Simulation summary

Q: What does PBEsol on HSE06 geometries give for a defect pair of magnesium at the boron position and the nitrogen vacancy in zinc-blende boron nitride (charge +1, spin 1/2, about C3v symmetry, nucleus: B with 3 N at 1.48 to 1.49 Å, with the most spin, mean of 3 alike)?
A: The ¹¹B Fermi contact term A$_{iso}$ is 7.27 MHz, the b(¹¹B) (A∥ = a + 2b) is 9.77 MHz, the C$_{Q}$(¹¹B) is 3.05 MHz and the site spin magnetisation (Voronoi-cell integration) is 0.154 electrons.